Computed values

CoVO4 [P2/c]
functional: r2SCAN meta-GGA
volume: 9.0 Å3/atom

orthorhombic BiPTe [Pnma]
functional: PET-MAD-S 1.6 (machine-learned potential)
volume: 29.6 Å3/atom

tetragonal Ag8Ga [I4/mmm]
functional: DFT (PBEsol)
volume: 16.5 Å3/atom

rhombohedral Pd2Co3Ni2 [R3m], biaxial ε_∥ = -3%, (11-20) plane
functional: DFT (PBEsol)
volume: 11.4 Å3/atom